Calculated properties

compound	symmetry	system	measured	theory	remark	formation energy [eV/atom]
WMoSTe₃	C2/m	-	-	rVV10	-	-0.26
titanium(IV) oxide (TiO₂)	P3₁21	-	TiO2 (phase not stated): formation enthalpy -945.4 kJ/mol, or -3.266 eV/atom	DFT (r2SCAN)	-	-3.19
InGaZnO4	R3m	-	-	SevenNet-0+D3(BJ) (machine-learned potential)	-	-1.74
ordered Si₀.₈₇₅Ge₀.₁₂₅	R3	-	-	DFT (r2SCAN)	-	0.19
MgSn₅O₆	Pm	isolated sheet, 1L	-	revTPSS	doubtful: it includes the strain energy of another functional's geometry	-1.49
cubic CsO₄Cl	-	-	CsO4Cl (orthorhombic, Pnma): formation enthalpy -103.86 kcal/mol (298 K)	DFT (r2SCAN)	doubtful	-0.74
Hf₅Zr	P6̄m2	-	-	DFT-PBEsol	-	0.02
KMnFeAs2	Cmme	-	-	DFT-PBEsol	-	-0.31
ordered In₀.₅Ga₀.₅S	R3m	-	-	DFT-PBEsol	doubtful: it includes the strain energy of another functional's geometry	-0.58
Si2GeO6	C222	-	-	DFT-PBEsol	-	-2.46
BiSb₅Te₉	Cm	isolated sheet, 1L	-	PET-OMat-S+D3(BJ) (machine-learned potential)	-	-0.07
ordered Hf₀.₈Zr₀.₂Se₂	C2/m	-	-	vdW-DF-C09	doubtful: it includes the strain energy of another functional's geometry	-1.40
CaMgHfGe₂	Cmmm	-	-	DFT-PBE	doubtful: it includes the strain energy of another functional's geometry	-0.47
Nb5SiC6	P31m	-	-	DFT-PBE	-	-0.25
InGaAlAs3	Imm2	-	-	DFT-PBEsol	-	-0.30
ordered Cd₀.₅Zn₀.₅Se	P3m1	-	-	PET-MAD-S 1.6 (machine-learned potential)	-	-0.79
TaMoS₄	C2/m	isolated sheet, 1L	-	PET-MAD-S 1.6 (machine-learned potential)	doubtful: it includes the strain energy of another functional's geometry	-1.11
MoSn₂S₆	C2/m	-	-	vdW-DF	-	-0.53
1T-hafnium(IV) sulfide	P3̄m1	isolated sheet, 1L	-	PET-OMat-S+D3(BJ) (machine-learned potential)	-	-1.61
CuZnS₂	P3m1	-	-	DFT-PBEsol	-	-0.48
CdI2-type palladium ditelluride	-	-	formation enthalpy -75.75 kJ/mol, or -0.2617 eV/atom (298.15 K, solution calorimetry)	DFT-PBEsol	-	-0.36
Ca3Zn6As3Bi2P	P31m	-	-	DFT-PBE	-	-0.51
NaYAgIn	P4mm	-	-	DFT-PBE	-	-0.21
TiMo₃CN₃	P3m1	-	-	DFT (r2SCAN)	-	-0.68